formula  space group  functional  remark  excess enthalpy over a mechanical mixture of P-3m1 MgZn2P2 and P-3m1 CdZn2P2 [meV per atom]
monoclinic MgCdZn4P4  C2/m, #12  HSE06  doubtful: it includes the strain energy of another functional's geometry  4.772